DFT results

According to DFT-LDA, a (10-10)-oriented N3NbTa2 surface in P-62c (4.5 Å film) has a DOS within ~0.2 eV of EF of 0.928 states/eV per atom. According to DFT (PBEsol), a (001) surface slab of Mg2Zn (about 14 Å thick, with Ag for the outermost Mg) (remark: doubtful) has a DOS within ~0.2 eV of EF of 0.400 states/eV per atom. According to vdW-DF-C09, a (11-20)-oriented LaY surface in P-6m2 (7.1 Å film) has a DOS within ~0.2 eV of EF of 1.518 states/eV per atom. According to rev-vdW-DF2, a (101)-oriented CuO surface in P42/mmc (7.6 Å film) has a DOS within ~0.2 eV of EF of 0.676 states/eV per atom.